DFT results

compound; symmetry; system; theory; remark; result
W (110), bare; -; "reaction MoO2(acac)2 → C10H13MoO6* + H* (by C-H scission; MoO2(acac)2 = bis(acetylacetonato)dioxomolybdenum), 1.48 nm² surface unit cell, gas-phase pressure of 10 Pa"; transition-state theory on optB88-vdW//r²SCAN+rVV10; "r2SCAN+rVV10 missed its lab check on sticking probabilities; other bonds change too; the adsorbed molecule has a nearly broken bond"; "common logarithm of the net per-site reaction rate in s⁻¹ at 150 °C, competition from other reactions ignored 4.2; common logarithm of the net per-site reaction rate in s⁻¹ at 250 °C, competition from other reactions ignored 4.1; common logarithm of the net per-site reaction rate in s⁻¹ at 350 °C, competition from other reactions ignored 4.1; common logarithm of the net per-site reaction rate in s⁻¹ at 450 °C, competition from other reactions ignored 4.0"
quartz (silica); P3221; Fe incorporated on the Si sublattice (Fe_Si), M_tot = 4 μ_B at q = 0, M_tot = 5 μ_B at q = -1, metastable state at q = -1; HSE06 + one-dimensional multiphonon theory; "from an extrapolated curve; other routes probably dominate; depends on where the coupling is taken; such values missed their lab check badly, and real capture can be far faster"; "direct non-radiative multiphonon capture cross-section for holes at 300 K, defect initially in charge state -1 3.4e-21 cm²; direct non-radiative multiphonon capture cross-section for holes at 150 K, defect initially in charge state -1 3.5e-21 cm²; direct non-radiative multiphonon capture cross-section for holes at 450 K, defect initially in charge state -1 4.6e-21 cm²; C_p (300 K, direct multiphonon capture, defect charge q = -1 before capture) 1.9e-14 cm³/s; local Arrhenius activation energy of the cross-section for capturing a hole at charge -1, near 300 K 0.01 eV"
amorphous InGaZnO4 of low density (5.53 g/cm³); -; "O atom (of a hydroxyl; neighbours Zn at 2.05 Å (which has 4 O), In at 2.16 Å (6 O), In at 2.57 Å (6 O); H at 0.968 Å; 0.97 Å from the defect) at interstitial H (charge +1; as a hydroxyl; nearest metals Zn at 2.4 Å, In at 2.6 Å, In at 2.7 Å, Ga at 2.9 Å and In at 3.4 Å)"; r²SCAN; "not checked against measurements; a learned potential made the glass; includes a lasting rearrangement of the glass; without the cell's charged background, about 0.2 eV higher per unit of positive charge; with the core hole its sign may differ"; "O 1s binding energy shift without final-state effects, relative to the O average in the defect-free film 0.54 eV; initial-state chemical shift of the O 1s XPS binding energy from the same atom's defect-free value 0.79 eV"
gaseous ZrCl3; -; name: zirconium trichloride; ωB97X-D3(BJ); -; "harmonic wavenumber of normal mode 1 of 6 in order of increasing frequency 58 cm^-1; harmonic wavenumber of normal mode 2 of 6 in order of increasing frequency 90 cm^-1; harmonic wavenumber of normal mode 3 of 6 in order of increasing frequency 91 cm^-1; harmonic wavenumber of normal mode 4 of 6 in order of increasing frequency 369 cm^-1; harmonic wavenumber of normal mode 5 of 6 in order of increasing frequency 434 cm^-1; harmonic wavenumber of normal mode 6 of 6 in order of increasing frequency 434 cm^-1"
α-alumina; -; N incorporated on the O sublattice (N_O), energetically preferred configuration in each charge state; r²SCAN; "the supercell may bias an open shell's anisotropy; not checked against measurements"; "minimum principal component of the elastic dipole tensor for q = 0 (positive = expansive) -0.2 eV; intermediate eigenvalue of the elastic dipole tensor in charge state 0 (positive for lattice expansion) 5.0 eV; maximum eigenvalue of the elastic dipole tensor P_ij for q = 0 (positive = expansive) 6.3 eV"
Si(110), with one H on each top Si atom; -; etch step (*Si)(*SiH)2SiH + F2(g) → (*SiH)2SiHF + *SiF (F2 breaking the Si-Si back bond), 1.25 nm² cell; r²SCAN+rVV10; -; Δμ per cell along the outward normal (final minus initial surface, any gaseous product removed) -0.17 e Å
gas-phase dissociative electron capture by Ga(O2CH)3 to give O2CH and the rearranged Ga(O2CH)2⁻ anion; -; -; B2GP-PLYP-D3(BJ)//ωB97X-D3(BJ); not checked against measurements; thermodynamic threshold energy at 0 K 2.15 eV
Hf on Te's site in free-standing monolayer 2H-MoTe2; -; -; rev-vdW-DF2; not checked against measurements; formation energy when neutral (from hcp Hf and solid Te) 1.97 eV